Calculated properties

RuPt7 [Fm-3m, No. 225], neutral platinum monovacancy, μ_Pt at the Pt-rich limit by r2SCAN meta-GGA -> defect formation energy 0.5 eV
TmV3O9 [C2/c, No. 15] by r2SCAN meta-GGA -> formation energy E_f of the most favorable swap defect between two different elements 3.37 eV
BiIn3Te2 [I4/mmm, No. 139], interstitial nitrogen atom by r2SCAN+rVV10 -> E_bind (single N interstitial) -1.44 eV, ΔV_rel(N_i) 12.7 Å³, ΔM_tot of the cell on adding one N atom 0.00 Bohr magnetons
Ag4ZrSe4 [I-42m] by r2SCAN+rVV10 -> formation energy from the elements -0.5 eV atom⁻¹
TiWC2 [R-3m, No. 166] by r2SCAN meta-GGA -> density ρ 10.42 g/cm3, E_hull (compound itself excluded from the hull) 110 meV per atom, E_coh per atom 7.47 eV atom⁻¹, electronic density of states at the Fermi level N(EF) 0.29 per eV per atom
K2ThO3 [C2/c, No. 15] by r2SCAN meta-GGA -> elongation ratio of the Wulff shape 1.001, flatness of the Wulff construction 1.14, area fraction of the dominant facet family in the Wulff shape 58 %, Wulff-shape surface energy Σγ_hkl A_hkl/ΣA_hkl 0.56 J/m², 5 nm particle formation energy -2.719 eV atom⁻¹, degree of sphericity of the equilibrium crystal habit 0.84
Ba4Zr3TiO12 [Im-3m, No. 229] by r2SCAN meta-GGA -> mean atomic volume 14 Å³ per atom
Ir3Se8 [R-3] by r2SCAN meta-GGA -> shear modulus 63 GPa, E-modulus 155 GPa
HoTaO4 [P2/c] by r2SCAN+rVV10 -> density ρ 9.44 g/cm3, E_hull (compound itself excluded from the hull) -73 meV per atom
Y3AlN2 [P6_3/mmc, No. 194] by r2SCAN+rVV10 -> formation energy from the elements -1.4 eV atom⁻¹
La3TiO [Pm-3m] by GGA-PBEsol -> formation energy from the elements -1.0 eV atom⁻¹
SrSn2P2 [R-3m, No. 166] by r2SCAN+rVV10 -> mean atomic volume 26 Å³ per atom
Co3Ge2Si [P1, No. 1] by r2SCAN meta-GGA -> magnetic moment 0.0 μ_B/atom
Cu2B2Se3S [C2, No. 5], neutral copper monovacancy by r2SCAN meta-GGA -> change in total supercell magnetisation on introducing a vacancy 0.00 Bohr magnetons
Ni2SiP [Pbca, No. 61] by r2SCAN meta-GGA -> mean atomic volume 12 Å³ per atom
MnAl2 [I4/mmm, No. 139], spin-restricted by r2SCAN meta-GGA -> density ρ 4.66 g/cm3, E_coh per atom 3.53 eV atom⁻¹, electronic density of states at the Fermi level N(EF) 2.236 per eV per atom
Sr5Ge2Bi [I4/mcm, No. 140] by r2SCAN+rVV10 -> shear modulus 26 GPa, E-modulus 63 GPa
Y7Mn8ScTe8O48 [P-1] by r2SCAN+U -> formation energy from the elements -2.3 eV atom⁻¹
cubic antiperovskite Ca3BiN by r2SCAN meta-GGA -> formation energy from the elements -1.2 eV atom⁻¹
Hf2MoSi2 [P4/mbm, No. 127] by r2SCAN meta-GGA -> mean atomic volume 17 Å³ per atom
Ca3V2O8 [C2/c] by r2SCAN meta-GGA -> self-trapping energy EST of a hole 0.674 eV, depth of the in-gap state of the self-trapped hole 1.90 eV
Bi3Te4 [R-3m, No. 166] by DFT-LDA -> formation energy from the elements -0.2 eV atom⁻¹
Co2VTe2 [Pnma, No. 62] by r2SCAN+rVV10 -> formation energy from the elements -0.1 eV atom⁻¹
LiBiBr4 [C2/m, No. 12] by r2SCAN+rVV10 -> shear modulus 9 GPa, E-modulus 22 GPa